DFT results

Crystal & Space group & System & Theory & Remark & Relative energy taking the P3m1 atomic ordering with 33% unlike-species pairs as zero [meV per atom] \\
\hline
GaAlN2 & P3m1 & P3m1 order with 50% unlike pairs & PBE+D3 & doubtful: it includes the strain energy of another functional's geometry & 0.803 \\
ordered Mg0.5Zn0.5O & P3m1 & ordered P3m1 structure with 50% unlike-atom pairs & MACE-MPA-0+D3(BJ) (machine-learned potential) & - & -3.004 \\
Zn3S2Se & P63mc & - & r²SCAN+D3(BJ) & doubtful: it includes the strain energy of another functional's geometry & 0.004 \\
Ga2AlP3 & P3m1 & ordered P3m1 structure with 17% unlike-atom pairs & r2SCAN & doubtful: it includes the strain energy of another functional's geometry & -0.741 \\
CuPt-ordered GaP0.5As0.5 & R3m & - & r2SCAN & doubtful: it includes the strain energy of another functional's geometry & 0.143 \\
ordered CdS0.5Se0.5 & P3m1 & ordered P3m1 structure with 17% unlike-atom pairs & PBEsol & - & -0.313 \\
Ga2AlN3 & P63mc & - & HSE03 & doubtful: it includes the strain energy of another functional's geometry & 0.070 \\
GaAl2N3 & P63mc & - & LDA & - & 0.057 \\
CoZnO2 & P3m1 & P3m1 order with 50% unlike pairs & PBE+U & doubtful: it includes the strain energy of another functional's geometry & -5.311 \\
MgZn2O3 & P3m1 & ordered P3m1 structure with 17% unlike-atom pairs & PBE & doubtful: it includes the strain energy of another functional's geometry & 2.625 \\